First-principles data

## zinc oxide, pair made of an oxygen monovacancy and copper on the zinc site, charge 0, spin 1/2, about Cs symmetry, nucleus: Zn with 3 O at 2.01 Å, 3.03 Å from the atom with the most spin, mean of 2 alike
DD-PBE0 on HSE06 geometries results
remark: this charge is never the stable one; the isotropic part lacks core polarization
isotropic hyperfine coupling constant of ⁶⁷Zn: -3.44 MHz
⁶⁷Zn anisotropic hyperfine constant b (A∥ = a + 2b): 0.15 MHz